Calculated properties

compound & symmetry & functional & computed direct band gap [eV] \\
\hline
Ba4Sn11IrO16 & P1 & HSE06 & 2.23 \\